Calculations on CrMn2O6Ta (R3) with r²SCAN+U yield a nearest neighbours (Ta–O) of 1.95 Å, a nearest neighbours (Cr–O) of 1.98 Å and a nearest neighbours (Mn–O) of 2.08 Å.

Calculations on As2IrSc6 (P-62m) with r²SCAN yield a nearest neighbours (Sc–Ir) of 2.67 Å and a nearest neighbours (Sc–As) of 2.82 Å.